Computed values

Calculations on an O atom (of a hydroxyl; neighbours Ga at 1.87 Å (which has 4 O), In at 2.22 Å (6 O); H at 0.980 Å; 0.98 Å from the defect) at interstitial H (charge +1; as a hydroxyl; nearest metals Ga at 2.4 Å, In at 2.7 Å, Ga at 2.8 Å, Zn at 2.9 Å and Ga at 2.9 Å) in amorphous InGaZnO4 of low density (5.53 g/cm³) with r²SCAN (remark: such values missed their lab check; a learned potential made the glass) yield a ¹⁷O NMR quadrupolar coupling parameter C_Q of -5.82 MHz and an asymmetry parameter of the nuclear quadrupole interaction of 0.63.

With B3LYP-D4/C-PCM, we obtain for the second transition state in the aqueous cleavage of the Si-O bond of Si(OPO(OH)2)(OSiH3)2-OSiH3 (a cluster model of SiO2) by acid hydrolysis with H3O⁺ (3 further explicit waters, etchant at 1 mol/L, associative path; at this point: H transfer) a distance between the central Si and the leaving O of 1.824 Å and an imaginary frequency magnitude of 364 cm^-1.

With r2SCAN with HSE06 band edges + a hydrogenic model with r2SCAN's band mass, we obtain for S on N's site in YAl3N4 [Cm] (an ordered alloy, on the 2a site with 4 Al neighbours at a mean 2.02 Å, in the growth that favours it most, with chemical potentials relative to the elements of -3.52 eV for S and -2.89 eV for N) (remark: the host itself is unstable; the chemical potentials are unsure; not converged with the cell's size; not checked against measurements) a formation energy (charge 0, Fermi level at VBM) of 1.27 eV.

Calculations on the gas-phase dissociative ionization e⁻ + In(acac)3 → In(acac)2 + acac⁺ (rearranged) + 2 e⁻ (acac: acetylacetonato) with PBE0-D3(BJ)//ωB97X-D3(BJ) (remark: not checked against measurements) yield a thermochemical threshold Eth(0 K) of 12.10 eV.

With transition-state theory on r2SCAN+rVV10 (no better than guessing on published processes), we obtain for the initial uptake of MoCl5 after the inhibitor (dimethylamino)trimethylsilane (100 Pa; a layer with a one-molecule gap in each cell wherever it stays) on bare Pt(111) versus amorphous SiO2 with 4.1 OH per nm² (precursor at 10 Pa) (remark: this method missed its lab check on sticking probabilities; first steps on ideal surfaces, not a film's selectivity; one patch of a glass that a learned potential made; the slab has a lower form; this approach missed its lab check on selectivity; uptake on Pt(111) may be too high) a decadic logarithm of the uptake rate ratio r(Pt(111))/r(SiO2) at 250 °C of 6.2.

Calculations on a full inhibitor layer of 1-octanethiol (bound by OctSH → C8H17S* + ½ H2) on bare W(110) (1.48 nm² cell, 6.1 molecules per nm²) with optB88-vdW//r2SCAN+rVV10 (remark: r2SCAN+rVV10 missed its lab check on layers' densities and losses) yield a mean ΔEr per molecule of -2.97 eV and a reaction energy of putting back the most weakly held molecule of -3.51 eV.

Calculations on the gas-phase reaction Ir(acac)3 → Ir(acac)2 + acac (acac: acetylacetonate) with ωB97M(2)//PBE0-D3(BJ) (remark: not checked against measurements) yield a reaction enthalpy at 298 K of 330.1 kJ mol⁻¹.

Calculations on the reaction Ti(N(CH3)2)4* + H* → Ti(N(CH3)2)3* + HN(CH3)2* on Al-terminated γ-TiAl(110) with rev-vdW-DF2 (remark: this method puts whole depositions too far uphill) yield a reaction energy with each species adsorbed separately of -0.90 eV.

With scalar-relativistic Hartree-Fock, we obtain for the isolated neutral H–Rb diatomic system (zero of energy at infinitely separated atoms, lowest electronic state obtained) (remark: not checked against measurements) a V(r = 1.2 Å) of 7.212 eV, a V(r = 1.3 Å) of 5.341 eV, a V(r = 1.4 Å) of 3.815 eV, a V(r = 1.5 Å) of 2.582 eV, a V(r = 1.6 Å) of 1.624 eV and a V(r = 1.8 Å) of 0.327 eV.

With HSE06, we obtain for wurtzite AlN with Be on 25% of the cation sites and Ti on 25% of the cation sites (stress-free, one quasi-random Al24Be12Ti12N48 cell) (remark: the same calculation in r2SCAN+rVV10 missed its lab check) a basal-plane high-frequency permittivity ε∞,11, 3 ∥ c of 5.23 and an extraordinary component of the high-frequency dielectric tensor, E ∥ c of 5.51.

Calculations on 2H-WSe2 (space group P63/mmc) doped with 2.0×10²¹ cm⁻³ niobium occupying 12.5% of the tungsten sites (ordered uncharged dopants in a bulk layered crystal, r2SCAN+rVV10-optimized lattice of the undoped material, spin-orbit effects ignored) with HSE06 on r2SCAN+rVV10 geometries (remark: this method missed its lab check; the sampled k-points may miss some valleys) yield an optical effective mass of holes m*_opt of 0.827 m0 and a bare plasma frequency ωp of 1.83 eV.

With ωB97M-V//ωB97X-D3(BJ), we obtain for gaseous AlCl2(dmae) (name: dichloro(2-dimethylaminoethoxo)aluminium) (remark: the ion is at best metastable) an Al 3s component of the MO hosting the attached electron after geometry relaxation of the anion of 34 %, an Al 3p component of the MO hosting the attached electron after geometry relaxation of the anion of 29 %, a Cl 3p component of the MO hosting the attached electron after geometry relaxation of the anion of 14 %, a proportion of the added electron's orbital lying outside the occupied shells of the free atoms at the optimized anion geometry of 10 % and an excess-electron orbital RMS radius (optimised anion) of 2.1 Å.

With r2SCAN+rVV10, we obtain for a free-standing (001) film of 12 cation layers cut from polar orthorhombic (Pca21) ZrO2 (polar axis c, with 1 × (F⁻ added on the positive face and O replaced by F on the negative face) per 27 Å² cell) (remark: not checked against measurements) an eff. coordination no., cation layer 1 from the positive-polarization side of 5.5, an eff. coordination no., cation layer 2 from the positive-polarization side of 6.9, an eff. coordination no., cation layer 3 from the positive-polarization side of 6.8, an eff. coordination no., cation layer 4 from the positive-polarization side of 6.8, an eff. coordination no., cation layer 5 from the positive-polarization side of 6.8 and an eff. coordination no., cation layer 6 from the positive-polarization side of 6.8.

With HSE06 on r2SCAN+rVV10 geometries, we obtain for P21/c HfO2 co-doped with 12.5% Y and 6.25% Ge on the cation sublattice, charge-compensated by vacancies on 3.12% of O sites (zero pressure, one Hf26Y4Ge2O62 SQS) (remark: not checked against measurements) an energy referenced to the polar Pca21 structure of -39.6 meV per formula unit.

With scalar-relativistic PBE0, we obtain for the isolated neutral H–As diatomic system (zero of energy at infinitely separated atoms, lowest electronic state obtained) (remark: not checked against measurements) a V(r = 0.6 Å) of 45.92 eV, a V(r = 0.7 Å) of 27.00 eV, a V(r = 0.8 Å) of 15.22 eV, a V(r = 0.9 Å) of 7.836 eV, a V(r = 1 Å) of 3.234 eV and a V(r = 1.1 Å) of 0.409 eV.

With B2GP-PLYP-D3(BJ)//ωB97X-D3(BJ), we obtain for the gas-phase ion-pair formation e⁻ + P(CF3) → P⁻ + CF3⁺ + e⁻ (remark: not checked against measurements) a thermochemical threshold Eth(0 K) of 10.94 eV.

With B3LYP-D4/C-PCM, we obtain for the intermediate in the aqueous cleavage of the Zn-O bond of Zn(OH)(H2O)2-OZn(OH)(H2O)2 (a cluster model of an oxide of In, Ga, Zn or Sn, such as IGZO or ITO) by NH3 (3 further explicit waters, etchant at 1 mol/L, a path on which the metal first binds the new group; at this point: with the bond whole and a new group other than water on the metal) a distance between the central Zn and the leaving O of 2.013 Å, an interatomic distance between Zn and N in the new bond of 2.062 Å and an angle between the newly bound group and the leaving group at the reaction center of 110 degrees.

With PBEsol at r2SCAN's lattice, we obtain for P on Ge's site next to interstitial H in zinc-blende SiGe [F-43m] (an ordered alloy, charge 0, C3v symmetry) a d(H–Si) at the defect (64-atom host supercell, 1 k-point) of 1.587 Å and a mean bond length d_P–Si from the defect P to its 3 nearest Si atoms (64-atom host supercell, 1×1×1 k-mesh) of 2.325 Å.

With r²SCAN, we obtain for a substitutional O dopant (OSi) in diamond cubic elemental silicon [Fd-3m, no. 227] (neutral, O relaxed off-center, resembling a vacancy-interstitial pair) an interatomic distance from O to each of its 2 nearest Si among the neighbours of O and of its original site of 1.69 Å, a longitudinal force constant between O and each of the 2 nearest Si atoms neighboring it or its starting site of 16.0 eV/Å², a distance r(O–Si) to the 3rd–4th nearest Si (counting atoms neighbouring O or its initial position) of 3.02 Å and a k_stretch(O–Si) for the 3rd–4th closest Si to O among those adjacent to it or to its initial site of 0.2 eV/Å².

Calculations on Cr on Si's site in alpha-quartz SiO2 [P3221] (charge -2, spin 2, about C2 symmetry) with HSE06 yield a total net spin on chromium atoms of 3.68 electrons, a total net spin on oxygen atoms of 0.30 electrons and a total net spin on silicon atoms of 0.02 electrons.

Calculations on charge-compensated Nb-doped monoclinic Hf0.5Zr0.5O2 (P21/c) with Nb on 12.5% of the metal sites and metal vacancies on 3.12% of the metal sites (zero pressure, one Zr14Hf13Nb4O64 SQS) with r²SCAN (remark: not checked against measurements) yield a shortest lattice parameter of the pseudocubic cell of 5.115 Å, a length of the middle pseudocubic axis of 5.193 Å and a largest pseudocubic lattice parameter of 5.293 Å.

With optB88-vdW//rev-vdW-DF2, we obtain for c-[CH(SiI3)CHCHCHCH] adsorbed on Mo3Si(110) with Si termination (remark: the same calculation in rev-vdW-DF2 missed its lab check) an adsorption energy (negative values indicate binding) of -2.37 eV and a formation energy relative to HI(g), SiH4(g), CH4(g) and H2(g) of 1.34 eV.

Calculations on Al(CH2CHCH2)(N(CH3)2)2 adsorbed on Al/Ir-terminated IrAl(110) with rev-vdW-DF2 (remark: this method missed its lab check on binding energies) yield an adsorption Gibbs free energy ΔG_ads(T, p) at T = 200 °C and p = 10 Pa, harmonic approximation of -1.80 eV, an adsorption Gibbs free energy ΔG_ads(T, p) at T = 300 °C and p = 10 Pa, harmonic approximation of -1.44 eV and an adsorption Gibbs free energy ΔG_ads(T, p) at T = 400 °C and p = 10 Pa, harmonic approximation of -1.08 eV.

Calculations on NH adsorbed on F-precovered Rh(111) with 13.9 F atoms per nm² (slab cell with a surface area of 1.01 nm²) with rev-vdW-DF2 yield a shortest N-Rh distance (adsorbate N, surface Rh) of 1.90 Å and a N-H bond length of the adsorbed species of 1.04 Å.